Calculated properties

With r²SCAN, we obtain for Ba3Cu3Sc4O12 [I4/mcm] a pressure coefficient of the band gap dE_g/dP of 6.8 meV/GPa, a calculated V(dE_g/dV) of -0.90 eV, a calculated hydrostatic deformation potential of the lowest direct gap (dE/d ln V) of -1.27 eV, a volume scaling exponent of the magnetic moment of 0.03 and a bulk modulus of 134 GPa.